First-principles data

Compound; Space group; Functional; Result
Ti2PtPdSi2; Pmn21; DFT (PBE); "a-axis lattice constant 3.805 Å; b-axis length 6.361 Å; lattice constant c 7.409 Å; calculated density 8.397 g/cm³; average nearest-neighbor distance ⟨dNN⟩ 2.490 Å; closest atom–atom distance 2.409 Å"
monoclinic ordered Cd0.6Hg0.4S0.8Se0.2; Cm; DFT (PBE); "a-axis lattice constant 7.360 Å; b-axis length 4.249 Å; lattice constant c 17.49 Å"